DFT results

| formula | space group | case | method | theoretical band gap E_g [eV] | measured |
|---|---|---|---|---|---|
| rock-salt NaCl | Fm-3m | (110) surface, 15.8 Å film | HSEsol | 5.7 | bulk NaCl (Fm-3m): band gap = 9.0 eV (approximate value) |